DFT results

Task: estimate the HSE06 + spin-orbit coupling result for the InAs₁₋ₓPₓ (x = 0.25)/CdS₁₋ₓSeₓ (x = 0.875) heterojunction on a (110) GaSb substrate (remark: this method failed a lab check: barrier for electrons).
Answer: conduction band lineup (CdS₀.₁₂₅Se₀.₈₇₅ measured from InAs₀.₇₅P₀.₂₅) 0.239 eV

Task: estimate the HSE06 + spin-orbit coupling result for the Al₀.₆₂₅Ga₀.₃₇₅As₀.₆₈₇₅P₀.₃₁₂₅/InₓGa₁₋ₓP (x = 0.5625) heterojunction on a (001) GaAs substrate.
Answer: conduction band lineup (In₀.₅₆₂₅Ga₀.₄₃₇₅P measured from Al₀.₆₂₅Ga₀.₃₇₅As₀.₆₈₇₅P₀.₃₁₂₅) -0.057 eV, valence band lineup (Al₀.₆₂₅Ga₀.₃₇₅As₀.₆₈₇₅P₀.₃₁₂₅ measured from In₀.₅₆₂₅Ga₀.₄₃₇₅P) -0.010 eV, theoretical Eg(Al₀.₆₂₅Ga₀.₃₇₅As₀.₆₈₇₅P₀.₃₁₂₅) 1.903 eV and theoretical Eg(In₀.₅₆₂₅Ga₀.₄₃₇₅P) 1.835 eV

Task: estimate the HSE06 + spin-orbit coupling result for the InAs₁₋ₓSbₓ (x = 0.5)/InₓAl₁₋ₓSb (x = 0.5625) heterojunction on a (001) In₀.₅₆₂₅Al₀.₄₃₇₅Sb substrate (remark: a layer has next to no gap).
Answer: conduction band lineup (In₀.₅₆₂₅Al₀.₄₃₇₅Sb measured from InAs₀.₅Sb₀.₅) 0.902 eV, valence band lineup (InAs₀.₅Sb₀.₅ measured from In₀.₅₆₂₅Al₀.₄₃₇₅Sb) -0.014 eV, theoretical Eg(InAs₀.₅Sb₀.₅) -0.005 eV and theoretical Eg(In₀.₅₆₂₅Al₀.₄₃₇₅Sb) 0.883 eV

Task: estimate the a dielectric-dependent hybrid + spin-orbit coupling result for the SrHfₓSn₁₋ₓO₃ (x = 0.75)/PbHfO₃ heterojunction on a (001) PbHfO₃ substrate (remark: this method failed a lab check: barrier for electrons).
Answer: conduction band lineup (PbHfO₃ measured from SrHf₀.₇₅Sn₀.₂₅O₃) -1.746 eV